Computed values

Calculations on a substitutional gold impurity at the aluminum site in wurtzite AlN (0 charge state, S = 1, near-C1 symmetry) with DD-PBE0 on HSE06 geometries yield a net spin on all the Al atoms of 0.06 electrons, a net spin on all the Au atoms of 0.63 electrons and a net spin on all the N atoms of 1.31 electrons. Calculations on a substitutional lanthanum impurity at the aluminum site adjacent to a substitutional zirconium impurity at the aluminum site in alpha-Al₂O₃ (space group R3̄c, rhombohedral) (0 charge state, S = 1/2, symmetry close to C3) with PBEsol on HSE06 geometries yield a net spin on all the Al atoms of 0.03 electrons, a net spin on all the La atoms of 0.13 electrons, a net spin on all the O atoms of 0.29 electrons and a net spin on all the Zr atoms of 0.55 electrons.